Computed values

Formula, Case, Functional, Remark, min E_seg vs. substitutional solute in bulk Ru (E_seg < 0: segregation favored) [eV]
Re at the (10-12)[1-210] symmetric tilt grain boundary in hcp Ru, one solute atom per 0.69 nm², DFT (PBEsol), the same calculation in r2SCAN missed its lab check, -0.05